Computed values

| compound | case | functional | mean Bader charge of Y [e] | mean Bader charge of Zr [e] | mean Bader charge of O [e] |
|---|---|---|---|---|---|
| antipolar orthorhombic (Pbca) ZrO2 doped with 6.25 cat.% Y, charge-compensated by oxygen vacancies on 1.56% of the O sites | clamped to the polar phase's (001) plane at +1% biaxial strain, in its own lowest orientation, one quasi-random Zr30Y2O63 cell | r2SCAN+rVV10 | 2.24 | 2.69 | -1.35 |